Calculated properties

Ga2BP3 (Imm2) was studied in PET-MAD-S 1.6 (machine-learned potential), where its compression modulus equals 100 GPa.
Within DFT (PBEsol), sodium magnesium cadmium arsenide (Na2MgCdAs2) (P-4m2) is found to have a compression modulus of 36 GPa.
Within HSE06 hybrid DFT, hafnium ruthenium iridium silicide (HfRuIrSi2) (I-4m2) is found to have a compression modulus of 226 GPa.
AlGaSTe2 (Cc) was studied in MACE-MPA-0 (machine-learned potential), where its compression modulus equals 23 GPa.